Computed values

HSE run on CGe3Si3Sn [Cm], niobium substituting for tin (Nb_Sn), 1 in 4 (remark: doubtful: a missing or small moment may come from starting with too little spin, or none) finished: net spin magnetic moment per cell = 0.000 Bohr magnetons, maximum spin magnetic moment on a single atom = 0.001 Bohr magnetons
GGA-PBEsol run on Al3As3InN [Cm], neutral indium-on-arsenic antisite defect (In_As) (site 1 of 2), 32-atom cell (remark: doubtful) finished: net spin magnetic moment per cell = 0.168 Bohr magnetons, maximum spin magnetic moment on a single atom = 0.026 Bohr magnetons
DFT-LDA run on ordered Si0.875Ge0.125 [P-43m], neutral missing germanium atom (V_Ge), 32-atom cell finished: net spin magnetic moment per cell = 0.003 Bohr magnetons, maximum spin magnetic moment on a single atom = 0.000 Bohr magnetons
DFT-LDA run on Al4N6ScY [Cm], carbon substituting for nitrogen (C_N) (next to 2 Al), 8.33% C finished: net spin magnetic moment per cell = 1 Bohr magnetons, maximum spin magnetic moment on a single atom = 0.385 Bohr magnetons